First-principles data

1. Zn at the Σ5 (210)[001] symmetric tilt grain boundary in fcc Cu, one solute atom per 0.86 nm²: r2SCAN (remark: not checked against measurements) free-surface segregation energy from a substitutional site in bulk Cu (negative if bound) (solute at its most stable site on either fracture surface) -0.34 eV
2. Si at the coincidence interface of Cu(111) with Ta-terminated WC-type TaN(0001), one solute atom per 0.66 nm², matched at 4:3 surface cells, rotated by 30°, TaN strained by -0.6% and -0.6%: r2SCAN (remark: not checked against measurements; an idealized interface, with no sites tried inside the TaN; the host has moments that may be an artifact; the conductor would break within itself first) free-surface segregation energy from a substitutional site in bulk Cu (negative if bound) (solute on the Cu fracture surface) -0.45 eV
3. zinc at the coincidence-lattice interface of copper (111) with the (0001) face of β-phase Si3N4, solute coverage 1 atom per 0.50 nm², 9:1 coincidence cell, 0° rotation, Si3N4 strained -0.3% and -0.3%: r2SCAN (remark: not checked against measurements; an idealized interface, with no sites tried inside the Si3N4; the conductor would break within itself first; the fracture surfaces are metastable) free-surface segregation energy from a substitutional site in bulk Cu (negative if bound) (solute on the Cu fracture surface) -0.32 eV
4. Ni solute at the Cu(111)∥bcc-Ta(110) CSL interface, areal solute density 1/0.78 nm⁻², commensurate 14:10 surface cells, θ = 10.2°, ε(Ta) = 3.1%, -2.7%: r2SCAN (remark: not checked against measurements; an idealized interface, with no sites tried inside the Ta; the conductor would break within itself first) free-surface segregation energy from a substitutional site in bulk Cu (negative if bound) (solute on the Cu fracture surface) 0.03 eV